1. rhodium dioxide(110) surface in Pa3̄, d_slab = 3.4 Å: MACE-MPA-0 (machine-learned potential) E_surf 1.27 J/m2
2. ordered Ga₀.₇₅Al₀.₂₅Sb in C222₁, neutral Vac_Ga defect (site 2 of 2), 32-atom supercell: LDA calculated E_gap (HOMO-LUMO) 0.000 eV
3. MgRhPdGa in F4̄3m, neutral Vac_Rh defect, 32-atom supercell: LDA density of electronic states g(E) within roughly 0.4 eV on either side of the Fermi level 0.367 states/eV per atom
4. Na₂MnZrSe₄ in P2/m, neutral Zrᵢ defect, 32-atom supercell: BEEF-vdW (remark: not the ground state) total spin moment ms of the cell 16.1 μ_B, largest atomic spin magnetic moment 4.303 μ_B
5. Cs3Ag3As2 in R-3m: GGA-PBEsol harmonic average of the effective mass of holes over crystal directions 0.931 m0, G_Hill 8.12 GPa, VRH-averaged elastic modulus E 21.69 GPa, second-order elastic constant C11 33.56 GPa, second-order elastic constant C12 11.84 GPa, second-order elastic constant C13 16.94 GPa
6. CoGaGe(110) surface in F4̄3m, d_slab = 7.9 Å: GGA-PBEsol E_surf 1.38 J/m2
7. BaTiH₄(112̄0) surface in R3̄m, d_slab = 8.6 Å: BLYP vacuum work function 0.30 eV
8. Mg4Pd5Au4 in P-1, Fe substituting for Pd (next to 3 Au, 5 Mg and 4 Pd), 1 in 10: LDA density of electronic states g(E) within roughly 0.4 eV on either side of the Fermi level 0.437 states/eV per atom, degree of spin polarisation around EF -24.76 %, total spin moment ms of the cell 3.199 μ_B, largest atomic spin magnetic moment 2.983 μ_B
9. HfZrTiS6 in Cm: optB88-vdW harmonic average of the effective mass of holes over crystal directions 0.322 m0
10. SrCuAs(112̄0) surface in P6̄m2, d_slab = 6.2 Å: vdW-DF2 vacuum work function 3.86 eV
11. Y₂PdPtGa₄Al₈ in I4/mmm: MACE-MPA-0 (machine-learned potential) transverse sound velocity vt of the polycrystalline aggregate 2.794 km s⁻¹, Debye temperature from elastic constants 351.4 K
12. Zr₄MnRh₃ in P4/mmm: MACE-MPA-0 (machine-learned potential) cell volume per atom 17.5 Å^3/atom
13. K₂TlBr₃(001) surface in Immm, d_slab = 20.9 Å: LAK valence band maximum below the vacuum level 5.30 eV
14. CsScS₂(112̄0) surface in R3m, d_slab = 13.4 Å: LDA (remark: doubtful: it includes the strain energy of another functional's geometry) E_surf 0.53 J/m2
15. ordered LaPd₂In₀.₅Al₁.₅ in C222, neutral Vac_Pd defect (site 2 of 3), supercell size: 30 atoms, reference: pure elements: r²SCAN-L (remark: doubtful: it includes the strain energy of another functional's geometry) formation energy E_f 1.60 eV
16. ordered ZrNBr₀.₅I₀.₅ in Pmm2: MACE-MPA-0+D3(BJ) (machine-learned potential) cell volume per atom 22.8 Å^3/atom